[r²SCAN] ordered BaSn0.5Si0.25Ge2.25 (#8) (remark: doubtful: it includes the strain energy of another functional's geometry): energy of mixing from Ba4Sn3Ge9 and Ba4Si3Ge9 in the Cm structure = 1.250 meV/atom